Computed values

| Compound | System | Functional | Remark | Log10 of the diffusivity's Arrhenius prefactor in cm²/s (charge +1, 100 to 400 °C) |
|---|---|---|---|---|
| H_i in low-density a-InGaZnO4 (ρ = 5.24 g/cm³) | N = 168 atoms, sample 6 | HSE06 + transition-state theory with r²SCAN prefactors | a learned potential made the glass; the activation energy is too high, to judge by measurements | -1.3 |